Calculated properties

Task: estimate the r2SCAN result for tetragonal AlV2 in I4/mcm (remark: doubtful).
Answer: cell volume per atom 14.4 Å^3/atom

Q: What does MS-B86bl give for rhombohedral GeRh4Sc2Zn in R-3m?
A: The near-Fermi-level density of states (DOS, window half-width ≈ 0.2 eV) is 0.132 states/eV per atom.

Task: estimate the optB86b-vdW result for B11 TiAu in P4/nmm.
Answer: near-Fermi-level density of states (DOS, window half-width ≈ 0.2 eV) 0.540 states/eV per atom and Fermi velocity averaged over the Fermi surface 4.168 10⁵ m/s

Q: What does MACE-MPA-0 (machine-learned potential) give for orthorhombic B4CoCuFe2 in Imm2 (-2.4% uniaxial strain along [100], other dimensions held)?
A: The energy relative to the unstrained structure is 4.952 meV per atom and the uniaxial stress (tension positive) is -8.754 GPa.

Task: estimate the LAK result for tetragonal AgGe2Hf in P4/nmm.
Answer: cell volume per atom 18.6 Å^3/atom

Q: What does PET-OMat-S+D3(BJ) (machine-learned potential) give for rhombohedral CdHgSeTe in R3m?
A: The E_form is -0.26 eV atom⁻¹.

Task: estimate the r2SCAN result for AgBiOSe in P4/nmm.
Answer: CBM effective mass 0.19 mₑ

Task: estimate the HSE06 result for tetragonal AlInMn2 in P4/mmm (remark: doubtful: it includes the strain energy of another functional's geometry).
Answer: E_form 0.15 eV atom⁻¹

Task: estimate the HSE06 result for hexagonal Al3ReSi2Zr3 in P-62m (+3% uniaxial strain along [0001]).
Answer: calculated Eg 0.00 eV

Q: What does r2SCAN give for rhombohedral As6Ga7P in R3m (on the lattice of Al7PAs6)?
A: The hole effective mass mh* harmonically averaged over directions is 0.139 mₑ.

Task: estimate the r2SCAN result for monoclinic Co5MoRuW in C2 (-2.4% uniaxial strain along [010]).
Answer: maximum distance from Ru to its first-shell neighbors 2.607 Å and average Poisson strain 0.653 %

Task: estimate the LDA result for tetragonal PbPt2Pu2 in P4/mbm.
Answer: magnetization M 2.03 μB/atom

Q: What does r2SCAN give for orthorhombic GaIn5Sb6 in C222?
A: The E_form is -0.24 eV atom⁻¹.

Task: estimate the WC result for tetragonal AuFPbTe in P4/nmm (remark: doubtful: it includes the strain energy of another functional's geometry).
Answer: E_form -0.87 eV atom⁻¹

Q: What does PBEsol give for ZrTl2 in I41/amd?
A: The cell volume per atom is 22.9 Å^3/atom.

Q: What does PBEsol give for hexagonal FeIr3 in P6_3/mmc (remark: not the ground state)?
A: The cell volume per atom is 13.4 Å^3/atom.